Relaxed structures from a DFT study of interstitial H near the interface of amorphous SiO2 on β-Ga2O3(-201)

They can include metastable forms and reference structures, such as a clean host or a free molecule. Learned potentials proposed many of the starting structures, and made any amorphous part.

A periodic cell (Ga60HO156Si33, charge -1), relaxed in r2SCAN:
250
Lattice="10.5862 0 0 0.3246 10.5813 0 0 0 27.0751" pbc="T T T"
Ga 4.019 6.837 0.241
Ga 7.998 0.649 0.37
Ga 10.288 2.874 0.669
Ga 1.778 4.74 0.715
O 5.754 7.17 0.664
O 8.063 9.447 0.74
O 9.81 1.095 0.82
O 3.526 5.143 0.804
O 9.036 6.494 0.989
O 1.451 3.004 1.133
Ga 6.381 8.818 1.126
O 2.095 0.321 1.231
O 10.757 8.88 1.23
O 6.961 1.666 1.442
O 6.309 4.462 1.42
O 3.022 7.99 1.402
O 4.144 2.362 1.502
O 5.156 10.095 1.498
O 9.093 3.846 1.583
O 0.861 5.961 1.71
Ga 4.582 4.085 2.22
Ga 6.584 6.131 2.18
Ga 9.016 8.434 2.154
Ga 0.149 0.055 2.294
Ga 5.348 1.177 2.36
Ga 2.498 2.072 2.425
Ga 7.457 3.271 2.36
Ga 3.583 9.575 2.442
Ga 9.695 5.46 2.541
Ga 1.48 7.534 2.467
O 7.252 7.869 2.518
O 9.494 10.023 3.22
O 0.792 1.507 3.323
O 5.1 5.71 3.316
O 1.709 9.309 3.34
O 2.992 3.677 3.404
O 7.941 5.258 3.427
O 10.036 7.287 3.405
O 3.501 0.727 3.477
O 5.794 2.89 3.478
O 6.35 0.06 3.658
O 8.541 2.249 3.676
O 0.144 4.368 3.74
O 4.603 8.542 3.709
O 2.351 6.532 3.813
Ga 8.021 0.569 4.177
Ga 10.233 2.672 4.214
Ga 1.856 4.816 4.244
Ga 4.09 6.873 4.273
Ga 6.297 8.96 4.337
H 7.42 7.996 4.681
Ga 1.546 9.43 5.242
Ga 3.433 0.927 5.322
Ga 5.597 3.086 5.287
Ga 7.757 5.242 5.276
Ga 9.927 7.337 5.282
O 5.093 1.428 5.921
O 7.286 3.56 5.878
O 9.454 5.656 5.881
O 1.035 7.774 5.854
O 3.206 9.852 5.888
O 0.065 0.048 6.039
O 7.901 0.704 6.069
O 2.269 2.145 6.093
O 10.1 2.816 6.089
O 4.436 4.263 6.098
O 1.679 4.917 6.111
O 6.59 6.359 6.15
O 3.862 7.028 6.123
O 8.849 8.479 6.229
O 5.947 9.239 6.227
Ga 0.711 1.57 7.09
Ga 8.296 2.46 7.07
Ga 2.895 3.676 7.125
Ga 10.499 4.562 7.104
Ga 5.044 5.791 7.149
Ga 2.09 6.683 7.078
Ga 7.19 7.945 7.127
Ga 9.413 10.067 7.108
Ga 6.076 0.353 7.172
Ga 4.25 8.829 7.161
O 9.501 1.237 8.109
O 3.265 5.423 8.138
O 0.529 6.104 8.126
O 2.692 8.207 8.135
O 7.623 9.709 8.149
O 6.782 1.882 8.202
O 1.101 3.328 8.171
O 8.949 3.956 8.179
O 5.434 7.546 8.15
O 4.838 10.385 8.222
O 1.689 0.52 8.371
O 3.904 2.644 8.42
O 6.076 4.717 8.384
O 8.222 6.842 8.373
O 10.433 9.005 8.357
Ga 9.932 7.309 8.82
Ga 7.768 5.154 8.911
Ga 1.548 9.407 8.901
Ga 3.361 0.982 9.019
Ga 5.596 3.056 8.999
Ga 9.34 1.363 9.941
Ga 0.95 3.437 10.039
Ga 3.12 5.543 9.984
Ga 5.259 7.696 9.991
Ga 7.409 9.854 9.99
O 4.802 5.995 10.517
O 6.969 8.134 10.484
O 9.129 10.292 10.48
O 0.395 1.798 10.625
O 2.616 3.906 10.649
O 9.821 7.329 10.699
O 4.178 8.942 10.732
O 1.332 9.458 10.742
O 3.134 1.176 10.839
O 7.65 5.205 10.804
O 2.027 6.794 10.779
O 5.964 0.393 10.879
O 5.587 3.242 10.864
O 10.355 4.592 10.939
O 8.305 2.313 11.28
Ga 7.989 7.048 11.612
Ga 10.222 9.188 11.619
Ga 0.494 6.197 11.688
Ga 5.735 4.938 11.81
Ga 2.688 8.391 11.781
Ga 1.486 0.71 11.938
Ga 6.406 1.868 12.03
Ga 3.541 2.812 12.032
Ga 8.773 4.149 11.986
Ga 4.661 10.47 11.998
O 8.672 8.645 12.511
O 10.385 0.176 12.687
O 6.38 6.471 12.664
O 2.941 10.022 12.743
O 4.747 1.604 12.845
O 0.706 7.864 12.844
Ga 9.121 1.421 12.909
O 4.202 4.427 12.868
O 1.927 2.321 12.967
O 1.406 5.178 13.035
O 8.97 5.952 12.961
O 3.649 7.3 13.028
O 6.965 3.679 13.19
O 5.699 9.39 13.228
O 7.485 0.76 13.377
O 9.674 3.116 13.364
Ga 3.091 5.693 13.586
Ga 7.484 9.523 13.553
Ga 0.83 3.554 13.745
Ga 5.39 7.641 13.726
Si 8.401 6.579 14.428
Si 0.55 7.882 14.472
O 7.379 7.857 14.556
Si 6.978 3.869 14.838
O 0.862 9.382 14.952
O 1.661 6.875 15.088
O 9.772 7.219 15.059
O 7.781 5.258 15.177
O 4.821 7.229 15.407
O 7.653 2.559 15.541
O 5.488 3.96 15.515
O 0.724 4.198 15.466
O 9.229 0.368 15.635
O 3.131 5.15 15.655
Si 1.498 5.501 15.959
Si 0.465 10.434 16.099
O 1.11 1.147 16.306
Si 8.082 1.261 16.39
O 3.21 2.779 16.428
Si 4.159 4.082 16.401
Si 4.833 8.037 16.756
O 3.89 9.384 16.835
O 6.818 0.363 16.884
O 6.357 8.485 17.154
Si 2.085 2.009 17.3
O 0.959 5.937 17.396
O 0.503 9.538 17.436
O 8.878 1.698 17.722
O 4.457 4.562 17.928
O 4.217 7.144 17.982
Si 6.728 9.805 17.996
O 8.09 4.141 18.147
O 2.978 1.055 18.228
O 1.266 2.962 18.334
Si 3.789 10.116 18.291
O 9.122 6.434 18.672
Si 4.846 5.904 18.785
O 6.45 6.123 18.764
Si 10.743 6.276 18.759
O 5.343 10.147 18.828
Si 8.418 2.73 18.855
Si 0.987 9.203 18.941
O 7.984 9.543 18.998
Si 7.879 5.467 19.058
O 2.577 9.424 19.144
O 0.724 7.662 19.317
O 7.033 2.227 19.545
Si 0.587 3.451 19.735
O 0.497 5.064 19.757
O 10.551 10.113 19.828
O 9.679 2.836 19.858
Si 8.997 9.817 20.245
O 4.284 5.896 20.299
O 7.87 4.977 20.599
Si 6.928 1.572 21.038
O 8.106 0.487 21.069
O 1.375 3.058 21.066
O 5.488 0.879 21.273
O 9.078 8.582 21.29
O 3.3 10.288 21.703
Si 4.379 5.595 21.906
Si 7.283 4.367 21.987
Si 4.126 0.816 22.15
O 3.543 2.304 22.142
O 7.323 2.748 22.068
O 5.714 4.713 22.126
Si 2.335 3.341 22.333
O 3.018 4.805 22.314
O 0.852 8.817 22.533
Si 9.783 8.702 22.757
Si 2.147 9.791 22.808
O 4.529 6.89 22.864
O 8.249 4.968 23.116
O 1.202 0.612 23.282
O 9.253 10.074 23.454
O 9.237 7.409 23.567
O 4.541 0.505 23.678
O 1.503 3.107 23.725
O 3.05 9.189 23.998
Si 8.235 6.236 24.125
O 6.681 6.583 24.311
Si 0.953 1.732 24.402
Si 5.172 7.161 24.368
O 5.513 8.741 24.623
Si 4.394 9.879 24.631
O 9.96 1.633 24.731
Si 9.021 0.278 24.873
O 8.776 5.764 25.548
O 4.135 6.676 25.487
O 7.714 0.78 25.636
O 1.707 1.411 25.809
O 9.99 9.694 25.815
O 4.1 10.455 26.112
O 0.273 7.219 26.259
O 1.837 9.359 26.333
Si 2.284 0.155 26.685
O 0.174 4.605 26.689
Si 9.845 6.008 26.717
Si 0.392 8.772 26.66

A periodic cell (Ga60HO156Si33, charge -1), relaxed in r2SCAN:
250
Lattice="10.5862 0 0 0.3246 10.5813 0 0 0 27.0751" pbc="T T T"
Ga 4.079 6.83 0.33
Ga 8.106 0.462 0.533
O 9.923 1.156 0.609
Ga 10.283 2.932 0.593
O 7.962 9.184 0.582
Ga 1.796 4.746 0.742
O 3.546 5.14 0.845
O 5.798 7.12 0.917
O 9.028 6.533 1.011
O 1.454 3.014 1.123
O 2.084 0.304 1.196
O 0.279 8.778 1.164
Ga 6.343 8.807 1.271
O 6.962 1.601 1.404
O 3.041 7.981 1.431
O 4.135 2.355 1.516
O 6.33 4.454 1.511
O 9.094 3.844 1.609
O 5.129 10.093 1.559
O 0.843 5.953 1.71
Ga 9.032 8.4 2.023
Ga 0.184 0.124 2.107
Ga 7.468 3.171 2.323
Ga 4.59 4.061 2.258
Ga 5.358 1.186 2.368
Ga 2.482 2.094 2.436
Ga 6.574 6.101 2.37
Ga 1.44 7.56 2.445
O 9.29 10.267 2.419
Ga 3.52 9.598 2.462
Ga 9.699 5.45 2.552
O 7.202 8.018 2.927
O 0.762 1.506 3.284
O 1.655 9.339 3.328
O 2.976 3.683 3.417
O 5.074 5.669 3.424
O 10.03 7.364 3.374
O 3.465 0.735 3.49
O 5.784 2.867 3.483
O 7.978 5.364 3.477
O 6.394 0.114 3.685
O 8.519 2.212 3.698
O 4.54 8.536 3.711
O 10.712 4.366 3.758
O 2.303 6.539 3.804
Ga 8.168 0.438 4.129
Ga 10.21 2.657 4.214
Ga 1.835 4.819 4.256
Ga 4.031 6.872 4.283
Ga 6.216 9.05 4.26
H 9.477 9.936 4.639
Ga 1.521 9.453 5.233
Ga 3.409 0.944 5.337
Ga 5.609 3.07 5.292
Ga 7.775 5.238 5.32
Ga 9.911 7.357 5.257
O 1.008 7.791 5.849
O 5.076 1.423 5.927
O 7.279 3.575 5.904
O 9.47 5.672 5.887
O 3.208 9.843 5.858
O 0.117 0.05 6.15
O 2.256 2.157 6.109
O 10.097 2.82 6.093
O 4.439 4.253 6.102
O 1.677 4.926 6.12
O 6.569 6.412 6.056
O 3.835 7.031 6.126
O 8.722 8.44 6.142
O 6.013 9.156 6.096
O 7.827 0.767 6.179
Ga 9.368 10.063 7.035
Ga 0.704 1.591 7.142
Ga 8.284 2.45 7.105
Ga 2.896 3.679 7.134
Ga 10.496 4.558 7.106
Ga 5.042 5.79 7.115
Ga 2.063 6.689 7.086
Ga 4.232 8.815 7.121
Ga 6.12 0.381 7.151
Ga 7.173 7.92 7.154
O 9.512 1.253 8.138
O 3.263 5.426 8.136
O 0.521 6.101 8.137
O 5.423 7.553 8.121
O 2.667 8.22 8.119
O 7.583 9.668 8.138
O 4.859 10.362 8.138
O 1.098 3.338 8.184
O 8.947 3.961 8.184
O 6.77 1.897 8.277
O 10.379 8.991 8.305
O 1.71 0.523 8.394
O 3.9 2.634 8.424
O 6.07 4.739 8.37
O 8.21 6.815 8.367
Ga 9.914 7.301 8.823
Ga 7.763 5.136 8.935
Ga 1.497 9.418 8.86
Ga 3.395 0.949 9.007
Ga 5.577 3.08 9.012
Ga 9.324 1.365 9.955
Ga 3.113 5.54 9.98
Ga 5.25 7.693 9.974
Ga 7.398 9.848 9.98
Ga 0.942 3.437 10.052
O 4.796 5.996 10.512
O 6.959 8.123 10.47
O 9.114 10.286 10.472
O 0.387 1.798 10.637
O 2.612 3.905 10.652
O 9.804 7.323 10.696
O 4.17 8.945 10.704
O 1.305 9.445 10.712
O 3.15 1.168 10.827
O 7.636 5.199 10.818
O 2.016 6.787 10.775
O 5.953 0.386 10.874
O 5.567 3.253 10.88
O 10.339 4.588 10.948
O 8.292 2.311 11.299
Ga 7.974 7.048 11.617
Ga 10.209 9.188 11.614
Ga 0.48 6.196 11.687
Ga 2.676 8.392 11.749
Ga 5.723 4.945 11.825
Ga 1.478 0.714 11.921
Ga 6.403 1.861 12.025
Ga 3.547 2.813 12.027
Ga 8.76 4.148 12.01
Ga 4.652 10.471 11.99
O 8.655 8.646 12.505
O 10.378 0.171 12.68
O 6.367 6.48 12.669
O 2.925 10.017 12.718
O 4.747 1.603 12.846
O 0.692 7.866 12.839
Ga 9.117 1.415 12.927
O 4.191 4.434 12.879
O 1.929 2.318 12.958
O 1.397 5.176 13.03
O 8.959 5.956 12.968
O 3.636 7.309 13.017
O 6.964 3.693 13.202
O 5.687 9.392 13.222
O 7.477 0.757 13.384
O 9.674 3.111 13.376
Ga 3.075 5.705 13.583
Ga 7.472 9.522 13.555
Ga 0.834 3.549 13.744
Ga 5.371 7.649 13.727
Si 8.397 6.588 14.436
Si 0.548 7.887 14.467
O 7.373 7.864 14.561
Si 6.978 3.879 14.851
O 0.868 9.383 14.953
O 1.658 6.87 15.073
O 9.77 7.231 15.061
O 7.785 5.266 15.19
O 4.816 7.241 15.412
O 7.649 2.563 15.547
O 5.491 3.977 15.532
O 0.734 4.194 15.464
O 9.239 0.382 15.629
O 3.133 5.162 15.673
Si 1.498 5.503 15.959
Si 0.473 10.44 16.097
O 1.123 1.151 16.304
Si 8.089 1.267 16.393
O 3.22 2.786 16.436
Si 4.161 4.095 16.418
Si 4.839 8.042 16.766
O 3.897 9.39 16.842
O 6.835 0.36 16.895
O 6.364 8.487 17.166
Si 2.093 2.014 17.302
O 0.946 5.948 17.387
O 0.505 9.549 17.438
O 8.892 1.711 17.718
O 4.454 4.572 17.948
O 4.223 7.151 17.995
Si 6.737 9.806 18.01
O 2.984 1.061 18.234
O 8.089 4.149 18.159
O 1.27 2.968 18.332
Si 3.796 10.122 18.297
O 9.12 6.443 18.681
Si 4.847 5.914 18.807
O 6.451 6.128 18.785
Si 10.741 6.284 18.757
O 5.349 10.152 18.834
Si 8.427 2.735 18.857
Si 0.99 9.211 18.941
O 7.987 9.546 19.02
Si 7.881 5.473 19.074
O 2.581 9.43 19.146
O 0.728 7.668 19.312
O 7.049 2.221 19.549
Si 0.592 3.459 19.733
O 0.502 5.072 19.75
O 10.557 10.116 19.833
O 9.686 2.842 19.859
O 4.292 5.913 20.326
Si 9.008 9.819 20.264
O 7.882 4.986 20.615
Si 6.945 1.573 21.044
O 8.126 0.492 21.09
O 1.377 3.071 21.065
O 5.506 0.878 21.268
O 9.096 8.585 21.31
O 3.332 10.283 21.692
Si 4.385 5.599 21.933
Si 7.295 4.371 22.002
Si 4.142 0.825 22.138
O 3.55 2.31 22.11
O 7.326 2.753 22.073
O 5.729 4.73 22.146
Si 2.34 3.339 22.331
O 3.025 4.802 22.329
O 0.877 8.811 22.544
Si 9.806 8.7 22.778
Si 2.171 9.795 22.795
O 4.512 6.877 22.918
O 8.269 4.954 23.137
O 1.206 0.62 23.226
O 9.254 10.048 23.496
O 9.288 7.383 23.572
O 4.554 0.55 23.674
O 1.509 3.097 23.722
O 3.083 9.225 23.994
Si 8.262 6.235 24.128
O 6.714 6.608 24.285
Si 0.951 1.71 24.375
Si 5.215 7.191 24.385
O 5.554 8.775 24.575
Si 4.436 9.91 24.621
O 9.964 1.608 24.712
Si 9.045 0.243 24.93
O 8.752 5.775 25.578
O 4.258 6.733 25.586
O 7.777 0.681 25.773
O 1.735 1.36 25.759
O 10.095 9.645 25.803
O 4.159 10.463 26.117
O 0.321 7.15 26.213
O 1.945 9.29 26.304
Si 2.322 0.126 26.648
Si 0.497 8.699 26.608
O 0.157 4.606 26.699
Si 9.84 6.016 26.725

A periodic cell (Ga60HO156Si33, charge -1), relaxed in r2SCAN:
250
Lattice="10.5862 0 0 0.3246 10.5813 0 0 0 27.0751" pbc="T T T"
Ga 4.118 6.813 0.297
Ga 8.004 0.581 0.411
Ga 10.27 2.884 0.649
Ga 1.78 4.744 0.693
O 9.811 1.098 0.788
O 3.537 5.135 0.814
O 8.032 9.357 0.832
O 5.838 7.159 0.894
O 8.98 6.518 1.003
O 1.435 3.014 1.125
O 2.079 0.346 1.197
O 10.767 8.866 1.22
O 3.06 7.981 1.338
Ga 6.369 8.83 1.332
O 6.952 1.636 1.442
O 4.121 2.377 1.497
O 6.29 4.471 1.473
O 5.135 10.113 1.523
O 9.073 3.855 1.57
O 0.851 5.974 1.654
Ga 4.558 4.085 2.238
Ga 9.04 8.434 2.219
Ga 0.184 0.059 2.259
Ga 7.448 3.249 2.338
Ga 5.316 1.209 2.371
Ga 2.479 2.094 2.432
Ga 6.573 6.1 2.351
Ga 1.501 7.544 2.394
Ga 3.533 9.598 2.422
Ga 9.693 5.456 2.532
O 7.202 7.991 2.97
O 9.441 10.127 3.075
O 1.774 9.312 3.238
O 0.788 1.508 3.322
O 10.001 7.218 3.348
O 2.97 3.693 3.407
O 7.94 5.273 3.45
O 5.055 5.684 3.39
O 3.499 0.746 3.473
O 5.787 2.87 3.479
O 6.357 0.088 3.657
O 8.539 2.288 3.679
O 0.14 4.366 3.726
O 4.555 8.524 3.673
O 2.304 6.544 3.793
Ga 8.033 0.605 4.16
Ga 10.24 2.674 4.227
Ga 1.834 4.828 4.263
Ga 4.027 6.878 4.288
Ga 6.207 9.026 4.28
H 10.477 9.039 4.645
Ga 1.387 9.359 5.232
Ga 3.381 0.881 5.326
Ga 5.611 3.066 5.29
Ga 7.835 5.253 5.31
Ga 10.017 7.473 5.253
O 3.127 9.792 5.836
O 5.073 1.394 5.886
O 7.296 3.578 5.882
O 9.512 5.739 5.885
O 7.891 0.723 6.048
O 6.604 6.412 6.035
O 1.123 7.655 6.019
O 2.269 2.125 6.109
O 10.091 2.844 6.093
O 4.457 4.241 6.105
O 1.696 4.871 6.129
O 3.885 7.011 6.132
O 8.684 8.507 6.082
O 5.991 9.167 6.098
O 0.08 0.107 6.166
Ga 6.086 0.361 7.127
Ga 0.711 1.589 7.148
Ga 8.305 2.473 7.082
Ga 2.91 3.645 7.119
Ga 10.508 4.577 7.094
Ga 5.084 5.785 7.097
Ga 7.195 7.924 7.132
Ga 4.204 8.797 7.103
Ga 9.39 10.055 7.06
Ga 2.115 6.625 7.179
O 9.461 1.254 8.135
O 3.295 5.391 8.15
O 5.461 7.553 8.107
O 7.598 9.709 8.113
O 4.839 10.351 8.12
O 6.761 1.891 8.169
O 1.099 3.302 8.18
O 8.954 3.971 8.175
O 0.556 6.02 8.238
O 2.737 8.18 8.209
O 8.24 6.828 8.349
O 10.405 8.958 8.3
O 1.703 0.501 8.401
O 3.913 2.615 8.417
O 6.094 4.734 8.357
Ga 9.95 7.267 8.83
Ga 7.78 5.152 8.927
Ga 1.525 9.386 8.865
Ga 3.388 0.938 9.004
Ga 5.595 3.07 8.98
Ga 9.333 1.358 9.956
Ga 0.941 3.437 10.041
Ga 3.126 5.53 9.994
Ga 5.257 7.697 9.952
Ga 7.414 9.843 9.966
O 4.811 5.998 10.501
O 6.972 8.121 10.451
O 9.13 10.272 10.46
O 0.393 1.794 10.633
O 2.614 3.893 10.649
O 9.814 7.316 10.702
O 4.191 8.942 10.717
O 1.316 9.434 10.717
O 5.965 0.388 10.847
O 3.152 1.16 10.824
O 5.6 3.249 10.846
O 7.649 5.205 10.81
O 2.031 6.776 10.793
O 10.348 4.578 10.962
O 8.3 2.305 11.294
Ga 7.98 7.05 11.612
Ga 10.218 9.177 11.614
Ga 0.488 6.188 11.695
Ga 5.739 4.942 11.804
Ga 2.69 8.386 11.752
Ga 1.483 0.704 11.917
Ga 6.413 1.859 12.001
Ga 3.543 2.804 12.021
Ga 8.765 4.147 12.011
Ga 4.66 10.466 11.983
O 8.659 8.645 12.502
O 10.381 0.166 12.676
O 6.375 6.479 12.66
O 2.934 10.013 12.719
O 4.759 1.603 12.826
O 0.693 7.859 12.843
Ga 9.122 1.411 12.926
O 4.204 4.427 12.854
O 1.933 2.309 12.96
O 1.407 5.169 13.038
O 8.965 5.954 12.968
O 3.645 7.302 13.022
O 6.973 3.696 13.19
O 5.693 9.392 13.219
O 7.479 0.756 13.374
O 9.677 3.104 13.379
Ga 3.091 5.692 13.574
Ga 7.477 9.522 13.551
Ga 0.838 3.541 13.744
Ga 5.381 7.646 13.722
Si 8.399 6.587 14.433
Si 0.548 7.885 14.47
O 7.374 7.863 14.558
Si 6.979 3.879 14.839
O 0.864 9.384 14.95
O 1.658 6.874 15.081
O 9.768 7.229 15.064
O 7.782 5.266 15.186
O 4.817 7.239 15.408
O 7.649 2.564 15.538
O 5.489 3.972 15.514
O 0.734 4.19 15.465
O 9.232 0.38 15.624
O 3.134 5.157 15.657
Si 1.499 5.501 15.953
Si 0.469 10.443 16.09
O 1.115 1.157 16.29
Si 8.083 1.267 16.385
O 3.219 2.784 16.427
Si 4.162 4.092 16.404
Si 4.83 8.042 16.76
O 3.885 9.388 16.839
O 6.824 0.366 16.883
O 6.353 8.491 17.16
Si 2.085 2.017 17.29
O 0.951 5.941 17.386
O 0.504 9.558 17.434
O 8.884 1.707 17.714
O 4.456 4.57 17.933
O 4.216 7.15 17.99
Si 6.726 9.812 17.998
O 2.968 1.061 18.225
O 8.084 4.146 18.153
O 1.263 2.973 18.318
Si 3.785 10.124 18.292
O 9.118 6.439 18.671
Si 4.845 5.91 18.795
O 6.448 6.129 18.772
Si 10.739 6.283 18.75
O 5.34 10.161 18.826
Si 8.422 2.732 18.851
Si 0.984 9.214 18.938
O 7.979 9.551 19.004
Si 7.877 5.472 19.064
O 2.575 9.432 19.148
O 0.72 7.67 19.304
O 7.042 2.219 19.543
Si 0.589 3.46 19.721
O 0.496 5.073 19.749
O 10.546 10.119 19.828
O 9.683 2.84 19.853
Si 8.995 9.818 20.25
O 4.291 5.9 20.315
O 7.87 4.986 20.606
Si 6.931 1.573 21.038
O 1.387 3.067 21.045
O 8.104 0.482 21.085
O 5.487 0.891 21.273
O 9.084 8.578 21.288
O 3.31 10.3 21.699
Si 4.382 5.598 21.923
Si 7.29 4.368 21.994
O 3.538 2.317 22.148
O 7.323 2.75 22.066
O 5.723 4.724 22.147
Si 4.128 0.832 22.151
Si 2.325 3.349 22.328
O 3.016 4.81 22.325
O 0.871 8.819 22.511
Si 9.808 8.689 22.748
Si 2.156 9.799 22.797
O 4.519 6.885 22.896
O 8.273 4.944 23.125
O 1.19 0.613 23.263
O 9.317 7.37 23.547
O 9.255 10.039 23.47
O 4.537 0.529 23.682
O 1.461 3.111 23.702
O 3.058 9.2 23.991
Si 8.281 6.232 24.107
O 6.742 6.647 24.229
Si 0.924 1.73 24.381
Si 5.229 7.185 24.363
O 5.528 8.771 24.606
Si 4.398 9.896 24.628
O 9.935 1.6 24.731
Si 8.997 0.245 24.891
O 8.752 5.779 25.56
O 4.298 6.671 25.558
O 7.693 0.726 25.677
O 1.701 1.429 25.779
O 9.935 9.658 25.848
O 4.088 10.46 26.109
O 0.26 7.204 26.26
O 1.806 9.382 26.296
Si 2.265 0.169 26.656
O 0.141 4.604 26.687
Si 9.815 6.017 26.74
Si 0.383 8.757 26.655
